Simulation summary

amorphous HfO2 with 6.7 OH per nm², reaction Hf(NMe2)4 → HfC8H24N4(H)* (in which the surface's O-H bond parts, with what it took from the surface in brackets; Hf(NMe2)4 = tetrakis(dimethylamido)hafnium) at a full inhibitor layer of 1,2-ethanedithiol (bound by ethanedithiol + OH* → C2H5S2* + H2O; 3.3 per nm²), less one molecule per cell,, 1.19 nm² cell | rev-vdW-DF2//r²SCAN+rVV10 (remark: not checked against measurements; one patch of a glass that a learned potential made) | ΔE_rxn (separated reactants → adsorbed products) -1.61 eV